Computed values

## LaYCuZn [P4mm], using the LaYAuZn cell parameters
r2SCAN results
mean distance to the nearest neighbour: 3.099 Å
mean distance from the Cu site to its 13 nearest neighbours: 3.313 Å

## BaNa2Y [P4/mmm], using the BaCa2Y cell parameters
r2SCAN results
mean distance to the nearest neighbour: 3.779 Å
mean distance from the Na site to its 13 nearest neighbours: 4.022 Å

## ZrV4W [F-43m], on the lattice of TiV4W
r2SCAN results
mean distance to the nearest neighbour: 2.615 Å
mean distance from the Zr site to its 16 nearest neighbours: 2.934 Å

## AgCuBi [I4mm], on the lattice of AgCuIn
PBEsol results
mean distance to the nearest neighbour: 2.682 Å
mean distance from the Bi site to its 14 nearest neighbours: 2.992 Å